Calculated properties

hexagonal ZrB2 in #191, La_Zr, chemical potentials bounded by the elemental phases or spontaneous vacancy formation, competing compounds not considered
functional: PBEsol on r2SCAN geometries
remark: not checked against measurements; may not be converged with the cell's size
solution energy of La under Zr-rich conditions, relative to bulk La: 4.26 eV
solution energy of La under B-rich conditions, relative to bulk La: 1.01 eV

interstitial W in amorphous Si2N2O, total charge +2, E_F halfway between the band edges, sample mean over cells with the metal at each cell's lowest-energy site
functional: PBEsol on r2SCAN geometries
remark: not checked against measurements; a learned potential made the glass; the guest binds to a flaw of the glass in some cells; this method may prefer other sites
dissolution energy relative to bulk W: 5.05 eV
solution energy relative to an isolated W atom: -4.10 eV

hexagonal Hf in #194, F bound to a monovacancy, F coordination: 3 Hf, incl. E_f(vacancy), F source: HF, H2 released
functional: r2SCAN+rVV10 on rescaled r2SCAN geometries
remark: not checked against measurements
dissolution energy neglecting zero-point vibrations: 0.74 eV
energy of solution corrected for zero-point vibrations using r2SCAN frequencies: 0.68 eV

interstitial Ni in amorphous HfAl2O5, charge 0 e, most stable site in each amorphous cell, cell-averaged
functional: r2SCAN+rVV10 on r2SCAN geometries
remark: not checked against measurements; a learned potential made the glass
dissolution energy relative to bulk Ni: 1.80 eV
solution energy relative to an isolated Ni atom: -3.05 eV

NbC in Fm-3m, interstitial Cl, most stable site, Cl takes a site of C and pushes that atom out, Cl next to 6 Nb and 6 C, host C displaced off the lattice sites, Cl taken from Cl2 gas
functional: r2SCAN meta-GGA
remark: not checked against measurements; the defect's cell may have distorted, which slightly raises its energy; the small cell strains the interstitial, raising its energy
dissolution energy neglecting zero-point vibrations: 6.64 eV
ZPE-corrected solution energy: 6.68 eV

trigonal Ni2Al3 in #164, Ru_Ni, chemical potentials bounded by the elemental phases or spontaneous vacancy formation, competing compounds not considered
functional: r2SCAN meta-GGA
remark: not checked against measurements
solution energy of Ru under Ni-rich conditions, relative to bulk Ru: 0.50 eV
solution energy of Ru under Al-rich conditions, relative to bulk Ru: -1.10 eV

hexagonal Ti5Si3 in #193, V_Ti–S complex, lowest of the inequivalent Ti sites, S coordinated by 5 Ti, vacancy formation included, S from H2S releasing H2, removed Ti referenced to the pure element
functional: RPBE on rescaled r2SCAN geometries
remark: not checked against measurements; a site further from the vacancy may bind it more
dissolution energy neglecting zero-point vibrations: 0.76 eV
energy of solution corrected for zero-point vibrations using r2SCAN frequencies: 0.69 eV

hexagonal MoC in #187, F_i, preferred site, F from HF with H2 evolution
functional: PBEsol on rescaled r2SCAN geometries
remark: not checked against measurements
dissolution energy neglecting zero-point vibrations: 5.09 eV
energy of solution corrected for zero-point vibrations using r2SCAN frequencies: 5.05 eV

added Ir atom in borophosphosilicate glass, 3 B + 2 P per 14 Si, charge 0 e, most stable site in each amorphous cell, cell-averaged
functional: HSE06 on r2SCAN geometries
remark: not checked against measurements; the glass is a bond-switching model
solution energy relative to an isolated Ir atom: -2.33 eV

tetragonal Ta in #136, He bound to a monovacancy, the lowest of the inequivalent Ta sites, He next to 2 Ta, including the vacancy's formation, He taken from He gas
functional: r2SCAN meta-GGA
remark: not checked against measurements
dissolution energy neglecting zero-point vibrations: 4.88 eV
ZPE-corrected solution energy: 4.94 eV

cubic Pt in #225, Ar bound to a monovacancy, 12-fold Pt-coordinated Ar, vacancy E_f included, Ar chemical potential set by Ar gas
functional: r2SCAN meta-GGA
remark: not checked against measurements; run without spin, though r2SCAN would give the crystal moments
dissolution energy neglecting zero-point vibrations: 5.76 eV
ZPE-corrected solution energy: 5.80 eV

cubic ZrN in #225, Os_Zr
functional: RPBE on r2SCAN geometries
remark: not checked against measurements
Os impurity formation energy, referenced to bulk Os and bulk Zr: 5.85 eV

trigonal W2C in #162, Ca_W, chemical potentials bounded by the elemental phases or spontaneous vacancy formation, competing compounds not considered
functional: RPBE on r2SCAN geometries
remark: not checked against measurements
solution energy of Ca under W-rich conditions, relative to bulk Ca: 1.26 eV
solution energy of Ca under C-rich conditions, relative to bulk Ca: 1.21 eV

interstitial Ir in amorphous La2O3, total charge +1, E_F halfway between the band edges, sample mean over cells with the metal at each cell's lowest-energy site
functional: r2SCAN+rVV10 on r2SCAN geometries
remark: not checked against measurements; a learned potential made the glass; the glass settled further in some cells
dissolution energy relative to bulk Ir: 1.36 eV
solution energy relative to an isolated Ir atom: -6.21 eV

one Tl interstitial in FSG (SiOF) with 7% F, total charge +1, E_F halfway between the band edges, sample mean over cells with the metal at each cell's lowest-energy site
functional: DD-PBE0 on r2SCAN geometries
remark: not checked against measurements; the glass is a bond-switching model
solution energy relative to an isolated Tl atom: -2.68 eV

orthorhombic TiSi in #62, Mg_Si
functional: RPBE on r2SCAN geometries
remark: not checked against measurements
Mg impurity formation energy, referenced to bulk Mg and bulk Si: 2.54 eV

hexagonal Os in #194, F_i, F absorbed from F2 gas into its preferred site, coordinated to 4 Os
functional: PBEsol on rescaled r2SCAN geometries
remark: not checked against measurements
dissolution energy neglecting zero-point vibrations: 5.28 eV
energy of solution corrected for zero-point vibrations using r2SCAN frequencies: 5.36 eV

trigonal Ta2C in #164, Ir_C
functional: optB86b-vdW on r2SCAN geometries
remark: not checked against measurements
solution energy of Ir relative to bulk Ir and diamond: 6.45 eV

IrSi in Pnma, Au on Ir's site
functional: RPBE on r2SCAN geometries
remark: not checked against measurements
Au impurity formation energy, referenced to bulk Au and bulk Ir: 1.03 eV

interstitial Ir in amorphous Na2Si2O5, total charge +2, E_F halfway between the band edges, sample mean over cells with the metal at each cell's lowest-energy site
functional: HSE06 on r2SCAN geometries
remark: not checked against measurements; a learned potential made the glass
solution energy relative to an isolated Ir atom: -3.79 eV

Ta4N3 in I4/mmm, Rh on Ta's site, vacancy-ordered rock-salt structure, the lowest of the inequivalent sites
functional: r2SCAN meta-GGA
remark: not checked against measurements; the ideal crystal is unstable in this method
Rh impurity formation energy, referenced to bulk Rh and bulk Ta: 1.67 eV

cubic RuSi in #221, Cu_i
functional: RPBE on r2SCAN geometries
remark: not checked against measurements
dissolution energy of Cu, referenced to bulk Cu: 5.97 eV

interstitial Zr in amorphous Ru46W28N26, relaxed from the largest voids, site-averaged
functional: r2SCAN meta-GGA
remark: not checked against measurements; a learned potential made the glass
dissolution energy relative to bulk Zr: -2.25 eV

an extra Co atom in amorphous SiOₓ with x = 1.75, charge 0, mean over cells' lowest sites
functional: DD-PBE0 on r2SCAN geometries
remark: not checked against measurements; the glass is a bond-switching model
solution energy relative to an isolated Co atom: 0.56 eV